Computed values

According to PET-OMat-S (machine-learned potential), Pb3MoO6 in R-3 (remark: without LO-TO splitting) has a top optical phonon of 678 cm-1.
According to DFT-PBEsol, GaBP2 in R3m (remark: without LO-TO splitting) has a top optical phonon of 723 cm-1.
According to PET-OMat-S (machine-learned potential), Hf2ZrN in Immm (remark: without LO-TO splitting) has a top optical phonon of 557 cm-1.
According to DFT-r2SCAN, ScYN2 in Pmmn (remark: without LO-TO splitting) has a top optical phonon of 590 cm-1.
According to DFT-r2SCAN, Ca2HfTaSb4 in P2/m (remark: without LO-TO splitting) has a top optical phonon of 209 cm-1.
According to PET-OMAD-S (machine-learned potential), lanthanum oxytelluride in I4/mmm (remark: without LO-TO splitting) has a top optical phonon of 361 cm-1.
At the DFT-HSE06 level, V3C4 in Immm (same cell size and shape as V3B4) (remark: without LO-TO splitting) shows a top optical phonon of 1146 cm-1.
According to r²SCAN+rVV10, TiZrSnSe6 in R3 (same cell size and shape as HfZrSnSe6) (remark: without LO-TO splitting) has a top optical phonon of 255 cm-1.
According to PET-OMAD-S+D3(BJ) (machine-learned potential), Cd5Se3Te2 in Imm2 (remark: without LO-TO splitting) has a top optical phonon of 199 cm-1.
According to DFT-PBEsol, HfNiBi in F-43m (+3% biaxial strain in (110), no Poisson relaxation) (remark: without LO-TO splitting) has a top optical phonon of 174 cm-1.
According to DFT-r2SCAN, CuBiS2 in Pnma (remark: without LO-TO splitting) has a top optical phonon of 321 cm-1.
At the PET-OMAD-S (machine-learned potential) level, LaAuAl5 in P4/mmm (remark: without LO-TO splitting) shows a top optical phonon of 304 cm-1.